Calculated properties

harmonic transition-state theory on r2SCAN+rVV10//rev-vdW-DF2 predicts that the elementary step CH₃F* → CH₃* + F* at the Ni/Si-terminated (111) surface of NiSi (remark: the same calculation in rev-vdW-DF2 missed its lab check on barriers; a structure isn't fully relaxed) has a log10(kf/s⁻¹) at 200 °C of 9.1, a log10(kf/s⁻¹) at 300 °C of 9.6, a log10(kf/s⁻¹) at 400 °C of 10.0, a log10 of the site-normalized backward rate constant in s⁻¹ at unit coverages, 300 °C of -19.4 and a log10 of the reactive sticking coefficient at 300 °C of -2.2. harmonic transition-state theory on r2SCAN+rVV10//rev-vdW-DF2 predicts that the reaction AlCl* + H* → Al* + HCl* on Mo(110) (remark: the same calculation in rev-vdW-DF2 missed its lab check on barriers; a lower path, on which other bonds change too, may exist; a much lower path may exist) has a base-10 logarithm of the per-site forward rate constant in s⁻¹ at 200 °C and unit coverages of -21.6, a base-10 logarithm of the per-site forward rate constant in s⁻¹ at 300 °C and unit coverages of -15.2, a base-10 logarithm of the per-site forward rate constant in s⁻¹ at 400 °C and unit coverages of -10.7 and a log10 of the site-normalized backward rate constant in s⁻¹ at unit coverages, 300 °C of 4.4.